DFT results

With PET-OMat-S (machine-learned potential), we obtain for Ir8Ni (I4/mmm) a Hill shear modulus of 184.2 GPa, a VRH Young's modulus of 462.6 GPa, a c$_{11}$ of 574.6 GPa, a c$_{12}$ of 159.6 GPa, a c$_{13}$ of 212.9 GPa and a c$_{33}$ of 518.3 GPa.
With HSE06, we obtain for Ni2Cu4Al (R3m) (-2.4% biaxial strain in the (0001) plane, other dimensions held) a density of states within about 0.2 eV of the Fermi energy of 0.265 states/eV per atom.